hydroxylated α-quartz SiO₂(0001) (9.7 geminal silanols/nm²), etch step (*O)2SiF2 + NH3(g) → (*O)SiF2(NH2) + *OH (NH3 breaking the Si-O back bond), 1.44 nm² cell by r2SCAN+rVV10 -> shift in the cell's outward dipole moment in the adsorbed-product state, referenced to the surface before the step 0.13 e Å
(2×1)-reconstructed Si(100) surface with each dimer atom capped by a single H, etch step F2(g) → F (on a further Si) + F (on a further Si), with the surface's Si-Si parted (the first reaction of F2 near the C-Si dimer bond of (*Si)2(*SiH)CH; C in place of the reacting Si atom), 1.18 nm² cell by r2SCAN+rVV10 -> shift in the cell's outward dipole moment in the adsorbed-product state, referenced to the surface before the step -0.22 e Å